Calculated properties

Ca-Rh-Sn compound CaRh6Sn6 (Immm, #71) by r2SCAN meta-GGA → resistivity times mean free path along worst axis 84.0 ×10⁻¹⁶ Ω m²
Sr-Ir-Au-Ga compound SrIrAuGa2 (P4/nmm, #129) by r2SCAN meta-GGA → resistivity times mean free path along worst axis 22.6 ×10⁻¹⁶ Ω m²
WFePd4 (P4/mmm) by r2SCAN meta-GGA → resistivity times mean free path along worst axis 53.4 ×10⁻¹⁶ Ω m²
Sc4PdPt2Zn (R-3m) by r2SCAN meta-GGA → resistivity times mean free path along worst axis 12.8 ×10⁻¹⁶ Ω m²
Y-Pd-Al compound Y4Pd3Al16 (P4/mmm, #123) by r2SCAN meta-GGA → resistivity times mean free path along worst axis 71.7 ×10⁻¹⁶ Ω m²
Chevrel-phase SnMo6S8 by r2SCAN meta-GGA → resistivity times mean free path along worst axis 36.9 ×10⁻¹⁶ Ω m²
Ca-La-Ga compound Ca2LaGa6 (P6/mmm, #191) by r2SCAN meta-GGA → resistivity times mean free path along worst axis 32.6 ×10⁻¹⁶ Ω m²
magnesium cobalt nickel germanide Mg2CoNiGe2 (Ibam, #72) by r2SCAN meta-GGA → resistivity times mean free path along worst axis 17.9 ×10⁻¹⁶ Ω m²
Zr-Ni-Ir compound ZrNi2Ir (Pmmn, #59) by r2SCAN meta-GGA → resistivity times mean free path along worst axis 20.9 ×10⁻¹⁶ Ω m², spin polarisation of current 23 %
Y-Ni-Cu-Ga compound Y2Ni3CuGa4 (P-4m2, #115) by r2SCAN meta-GGA → resistivity times mean free path along worst axis 17.0 ×10⁻¹⁶ Ω m²
V-Mn compound V2Mn (I4/mmm, #139) by r2SCAN meta-GGA → resistivity times mean free path along worst axis 16.8 ×10⁻¹⁶ Ω m²
SrCu2GaS4 (I-42m) by r2SCAN meta-GGA → resistivity times mean free path along worst axis 497 ×10⁻¹⁶ Ω m²
lanthanum iridium gold antimonide La2Ir3AuSb4 (P-4m2, #115) by r2SCAN meta-GGA → resistivity times mean free path along worst axis 56.8 ×10⁻¹⁶ Ω m²
Sc4COS2 (P2/m, #10) by r2SCAN meta-GGA → resistivity times mean free path along worst axis 21.4 ×10⁻¹⁶ Ω m²
Nb-V-Mo compound Nb5VMo6 (Immm, #71) by r2SCAN meta-GGA → resistivity times mean free path along worst axis 8.34 ×10⁻¹⁶ Ω m²
calcium manganese germanide CaMnGe2 (P2_1/m, #11) by r2SCAN meta-GGA → resistivity times mean free path along worst axis 93.3 ×10⁻¹⁶ Ω m²
Mo-Al compound MoAl3 (Immm, #71) by r2SCAN meta-GGA → resistivity times mean free path along worst axis 28.6 ×10⁻¹⁶ Ω m²
Ta-Cr-Mn compound Ta6CrMn5 (Cmmm, #65) by r2SCAN meta-GGA → resistivity times mean free path along worst axis 15.2 ×10⁻¹⁶ Ω m², spin polarisation of current 0.0 %
Y2Mo3Si4 (P21/c) by r2SCAN meta-GGA → resistivity times mean free path along worst axis 61.6 ×10⁻¹⁶ Ω m²
Nb-Mo-Pd compound Nb6Mo5Pd (Immm, #71) by r2SCAN meta-GGA → resistivity times mean free path along worst axis 15.5 ×10⁻¹⁶ Ω m²
AsSe5 (Cm, #8) by r²SCAN+rVV10 → resistivity times mean free path along worst axis 187 ×10⁻¹⁶ Ω m²
Ti-V-Mo compound TiV6Mo2 (C2/m, #12) by r2SCAN meta-GGA → resistivity times mean free path along worst axis 16.7 ×10⁻¹⁶ Ω m²
titanium gallium aluminum germanide Ti4Ga2AlGe5 (I-4m2, #119) by r2SCAN meta-GGA → resistivity times mean free path along worst axis 119 ×10⁻¹⁶ Ω m²
Ti4Pd4Au (I4/mmm) by r2SCAN meta-GGA → resistivity times mean free path along worst axis 16.7 ×10⁻¹⁶ Ω m², spin polarisation of current 11 %